Calculated properties

r2SCAN run on amorphous InGaZnO4 of low density (5.53 g/cm³), In atom (bonded to 5 O; 3.37 Å from the defect) at an O vacancy holding one H (charge +1; as H on metal; the missing O was bonded to 1 In and 2 Ga; nearest metals Ga at 1.8 Å, Ga at 1.8 Å, In at 2.2 Å, Zn at 3.4 Å and In at 3.4 Å) (remark: not checked against measurements; a learned potential made the glass; without the cell's charged background, about 0.2 eV higher per unit of positive charge; with the core hole its sign may differ) finished: initial-state chemical shift of the In 1s binding energy from its mean in the defect-free film = 0.52 eV, In 1s binding energy shift without final-state effects, relative to the same atom in the absence of the defect = 0.12 eV